Computed values

With DFT (r2SCAN), we obtain for a neutral Hf-on-Cu antisite in MgHfCuZn (F-43m) (32-atom cell, from the pure elements) a formation energy of 2.0 eV.
Calculations on Os substituting for Fe in Ba2RuFeO6 (Fm-3m) (1 in 4) with DFT (PBEsol) (remark: not the ground state; doubtful) yield a density of states within about 0.4 eV of the Fermi level of 0.468 states/eV per atom, a spin polarisation near the Fermi level of 20.28 % and a net spin moment of the cell of 21.35 μB.
With DFT (PBEsol), we obtain for Hf on the Nb site in NbTa₄Ti₃C₄ (P3m1, #156) (1/4 substitution) a substitution energy of 0.0 eV.
Calculations on a neutral Se antisite on the Sb site in In₃SbSe₂ (I4/mmm, #139) (supercell of 30 atoms) with DFT (PBEsol) yield a density of states within about 0.4 eV of the Fermi level of 0.323 states/eV per atom.
With DFT (r2SCAN), we obtain for tetragonal AuCsBr₃ perovskite(100) surface (t_film = 15.3 Å) a mean distance to the nearest neighbour of 2.741 Å, a distance between the film's outermost nuclei of 15.13 Å and a shortest distance between two atoms of 2.415 Å.
Calculations on MgCa₄Te₅ (R3̄m, #166) with PET-MAD-S 1.6 (machine-learned potential) yield a formation energy of -1.7 eV/atom.
With DFT (PBEsol), we obtain for N on the O site (site 1 of 3) in zinc metasilicate (ZnSiO₃) (R3m, #160) (N doping level: 4.76%) a net spin moment of the cell of 0.999 μB and a largest spin moment on one atom of 0.462 μB.
With DFT (PBEsol), we obtain for a neutral Li antisite on the Hf site in HfLi₂Cs₂Se₄ (C222, #21) (36-atom host supercell, chemical potentials taken from the elemental phases) a formation energy of 5.2 eV.
With DFT (r2SCAN), we obtain for a neutral W vacancy (6-fold site) in Nb2WAlC2 (P3m1) (48-atom cell, from the pure elements) a formation energy of 1.4 eV.
With hybrid DFT (HSE06), we obtain for a (010) surface slab of thallium monofluoride (TlF) (film thickness ~9 Å) an electron affinity of 2.3 eV.
With hybrid DFT (HSE06), we obtain for ordered Mg₀.₅Hg₀.₅S(010) surface (Cm, #8) (t_film = 7.6 Å) an ionization energy of 6.5 eV.
With optB88-vdW, we obtain for Ir on the Nb site in wolframite-type indium orthoniobate (1/4 substitution) (remark: doubtful: it includes the strain energy of another functional's geometry) a substitution energy of 8.4 eV.
Calculations on B₅P₂AsBi₂ (P1, #1) with DFT-LDA yield a mean electron effective mass of 0.27 m_e.
Calculations on InPt₂Sr₂(100) surface (C2/c, #15) (t_film = 14.9 Å) with AM05 yield a density of states within about 0.2 eV of the Fermi level of 0.498 states/eV per atom.
Calculations on Pt2Au19Cu14 (R-3) (far pair) with DFT (r2SCAN) (remark: doubtful) yield an interaction energy of the pair (negative for attraction) of 0.029 eV.
Calculations on TiWNb₂C₄(112̄0) surface (R3m, #160) (t_film = 7.7 Å) with DFT (r2SCAN) yield a mean distance to the nearest neighbour of 2.091 Å, a distance between the film's outermost nuclei of 6.417 Å and a shortest distance between two atoms of 2.013 Å.
Calculations on the neutral O vacancy in a sheet of CaO₄Cl₂ (supercell of 28 atoms) with DFT (r2SCAN) yield a height between the outermost atoms of 4.243 Å, a mean outward shift of the defect site's first shell of neighbours of -0.594 Å and a largest shift of a host atom of 0.602 Å.
With LAK, we obtain for SrSbO₃ (C2/m, #12) a mean electron effective mass of 0.36 m_e.
Calculations on a neutral Ni-on-Al antisite (next to 6 Al, 6 Co and 2 Ni) in Co5Ni2Al7 (C2/m) (28-atom cell) with DFT (r2SCAN) yield a largest shift of a host atom of 0.027 Å.
With EV93, we obtain for SnAu₂Y₂(101) surface (P4₂/mnm, #136) (t_film = 10.7 Å) a density of states within about 0.2 eV of the Fermi level of 0.628 states/eV per atom.
With DFT (r2SCAN), we obtain for Bi on the Ge site in Al₄Ga₃Ba₂Ge (P4̄m2, #115) (1/4 substitution) a density of states within about 0.4 eV of the Fermi level of 0.239 states/eV per atom.
Calculations on AlV₄Se₈(001) surface (F4̄3m, #216) (t_film = 5.0 Å) with DFT (r2SCAN) yield a net magnetic moment of 0.5 μB/atom.
Calculations on As substituting for Sb in Ti10Al3Sb3 (P-62m) (1 in 6) with SCAN+rVV10 (remark: doubtful: it includes the strain energy of another functional's geometry) yield a substitution energy of -0.9 eV.
Calculations on the neutral P vacancy (site 3 of 7) in Al₂Ga₅P₇ (R3m, #160) (42-atom host supercell, chemical potentials taken from the elemental phases) with DFT (PBEsol) yield a formation energy of 3.5 eV.
With hybrid DFT (HSE06), we obtain for ordered Ga₀.₂Al₀.₈N(100) surface (I4̄, #82) (t_film = 10.4 Å) an ionization energy of 6.5 eV.
With DFT (r2SCAN), we obtain for the neutral Pd vacancy in PdPt₆Ru (P4/mmm, #123) (supercell of 32 atoms) a mean outward shift of the defect site's first shell of neighbours of -0.058 Å and a largest shift of a host atom of 0.074 Å.
Calculations on a (101̄0) surface slab of Cu₂ScMg (thickness: approx. 11 Å, indexing: ordered cell) with hybrid DFT (HSE06) yield a theoretical band gap of 0.0 eV.
With DFT (PBEsol), we obtain for a neutral C interstitial in ordered Si₁.₅Ge₀.₅C (P4̄m2, #115) (supercell of 48 atoms) a density of states within about 0.4 eV of the Fermi level of 0.181 states/eV per atom.
Calculations on As on the W site (site 2 of 2) in gamma-tungstia (1/8 substitution) with DFT (PBEsol) yield a theoretical widest gap near the Fermi level of 1.345 eV and a theoretical gap between filled and empty levels of 0.000 eV. When undoped WO3 (P21/c) is measured, the band gap is 2.6 eV.
Calculations on ordered Cd₀.₂₅Hg₀.₇₅S (Amm2, #38) with TM yield an energy of mixing from HgS and CdS in the P42/mnm structure of 2.944 meV/atom.
Calculations on CrZrB(001) surface (P4/nmm, #129) (t_film = 13.4 Å) with SevenNet-0 (machine-learned potential) yield a surface energy of 1.2 J/m2.
Calculations on Tl₂Ag₂USe₄(010) surface (C2/m, #12) (t_film = 8.3 Å) with DFT (PBEsol) yield a largest spin moment on one atom of 2.107 μB.